Simulation summary

r2SCAN run on Au6Pt5 (Immm) finished: enthalpy of formation = 0.12 eV per atom
SCAN+rVV10 run on Ba2HfZrSb4 (P2/m) finished: calculated bandgap = 0.00 eV
r2SCAN run on Y2Cu4As5 (I4/mmm), uniaxially strained by +1.6% along [110] finished: mean lateral strain ε_lat = -0.511 %
r2SCAN run on Lu8O8H7F (R3m) finished: directional harmonic mean hole mass ⟨1/mh*⟩⁻¹ = 1.186 m0
PET-OMAD-S (machine-learned potential) run on BaZrN2 (R-3m) finished: enthalpy of formation = -1.27 eV per atom
PBEsol run on ZrMo5 (Cmmm) finished: lowest Γ-point phonon frequency excluding acoustic modes (imaginary reported as negative) = 176.5 cm^-1
PBEsol run on In3Ga3PSb5 (Pmm2) finished: DOS within ~0.4 eV of EF = 0.402 states/eV per atom
AM05 run on Ti2GaN MAX phase, uniaxially strained by +1.6% along [1-100] finished: calculated bandgap = 0.00 eV
vdW-DF run on Hf4NbWSe6Te6 (P1) finished: DOS within ~0.4 eV of EF = 0.399 states/eV per atom
r²SCAN+rVV10 run on TiCo2Al5 (P2/m) finished: DOS within ~0.2 eV of EF = 0.530 states/eV per atom
r2SCAN run on Hf3Ge2SiN8 (R3m) finished: mass density = 8.572 g/cm^3, avg. NN distance rNN = 1.925 Å, a-axis length = 6.119 Å, c-axis length = 14.71 Å, average Hf-site bond length (6 nearest neighbors) = 2.158 Å
PBEsol run on Nb2Ru5 (R-3m) finished: bulk modulus B0 = 274 GPa
HSE06 run on C12H28NiP2Se4 (P21/c), at 4.5 GPa (remark: doubtful) finished: directional harmonic mean hole mass ⟨1/mh*⟩⁻¹ = 4.776 m0
HSE06+BSE run on PbBF5 (Pmn2_1) finished: 50th-percentile optical transition energy = 8.239 eV
r2SCAN run on Mn6SSeTe4 (P3m1) finished: enthalpy of formation = -0.66 eV per atom
DSH run on TiSHCl (R3m) finished: calculated bandgap = 2.42 eV
PBEsol run on CoMn2TaO6 (P1) finished: mass density = 7.008 g/cm^3, avg. NN distance rNN = 1.932 Å, a-axis length = 4.997 Å, b = 5.087 Å, c-axis length = 5.463 Å, average Ta-site bond length (6 nearest neighbors) = 2.005 Å
HSE06 run on Sc2FeCo3 (R-3m) finished: net magnetic moment μ = 0.86 Bohr magnetons per atom
r2SCAN run on CsBaH3 (Pm-3m) finished: average electron effective mass = 0.51 m0
HSE06 run on Mo3Au (Pm-3n) (remark: doubtful: it includes the strain energy of another functional's geometry) finished: enthalpy of formation = 0.26 eV per atom
r2SCAN run on Au4Cu (I4/mmm) finished: a-axis length = 2.926 Å, c-axis length = 19.12 Å, mass density = 17.27 g/cm^3, avg. NN distance rNN = 2.766 Å
r2SCAN run on silica (Pnma) finished: mass density = 3.953 g/cm^3, avg. NN distance rNN = 1.764 Å, a-axis length = 8.668 Å, b = 2.674 Å, c-axis length = 4.356 Å, average Si-site bond length (7 nearest neighbors) = 1.910 Å [measured: SiO2 (amorphous, fused quartz glass): density = 2.2 g/cm³ (293 K)]
AM05 run on CuMoO4-III (P-1), -2% biaxial strain in the (001) plane finished: net magnetic moment μ = 0.00 Bohr magnetons per atom
MACE-MPA-0 (machine-learned potential) run on TaMoNi12Ga2 (I4/mmm) finished: enthalpy of formation = -0.28 eV per atom
MACE-MPA-0 (machine-learned potential) run on Mo5RuGe2 (P-4m2) finished: bulk modulus B0 = 278 GPa
PET-OMAD-S+D3(BJ) (machine-learned potential) run on TlNa4Cl5 (Immm) finished: enthalpy of formation = -1.72 eV per atom
TASK run on Hf4FeAl2O (P-3m1) finished: DOS within ~0.2 eV of EF = 0.508 states/eV per atom, near-EF spin polarization = 8.62 %, maximum spin magnetic moment on a single atom = 1.652 Bohr magnetons
SevenNet-0+D3(BJ) (machine-learned potential) run on CdPbCl6 (R-3) finished: enthalpy of formation = -0.94 eV per atom
PET-OMAD-S+D3(BJ) (machine-learned potential) run on HfZrPt2AlBi (I-4), uniaxially strained by +2% along [001] finished: cell volume per atom = 20.4 Å³ per atom
rev-vdW-DF2 run on potassium hexafluoroaluminate (I4/m) finished: average electron effective mass = 0.55 m0
evGW0@PBEsol run on CdSiP2 (I-42d), -2.4% uniaxial strain along [110] finished: calculated direct band gap = 1.979 eV [measured: unstrained CdSiP2 (I-42d): smallest direct gap = 2.71 eV (300 K, reflectance spectra)]
rVV10 run on TiPt2S3Se3 (P3m1) finished: c33 = 35.48 GPa, c44 = 20.06 GPa, Poisson's ratio (Voigt–Reuss–Hill average) = 0.244